- fluorinated monoclinic HfO2(001), with 7.6 bridging F per nm², then modified (added HF: 0.9 per nm²), recoil ejection of HfF3 from the surface, whole-group outward normal kick of HfF3 (shared ligands counted), surface bonds 4 Hf-O + 2 F-Hf, Hf depth 1.74 Å below the highest atom, 1.06 nm² cell at 0 K: RPBE on r2SCAN geometries (remark: not checked against measurements) energy cost of removing a neutral HfF3 group with both fragment and surface held rigid 10.99 eV
- HBr-modified Si(100) (6.8 HBr nm⁻² added to the bare p(2×2) buckled-dimer surface), recoil ejection of H from the surface, primary knock-on atom H, 1.61 Å deeper than the outermost atom, 1 H–Si bond to the slab, directed along the normal toward vacuum, 1.18 nm² cell, 0 K: HSE06 on r2SCAN geometries (remark: the same calculation in r2SCAN missed its lab check on differences between elements' cohesive energies) vertical dissociation energy for removing a neutral hydrogen atom at fixed geometry 3.61 eV